DFT results

- Sr2H3Br (P-3m1): DD-RSH-CAM theoretical VBM–CBM gap 3.93 eV
- Sn5S2Se2Te (R3m): DFT (LDA) heat of formation -0.38 eV atom⁻¹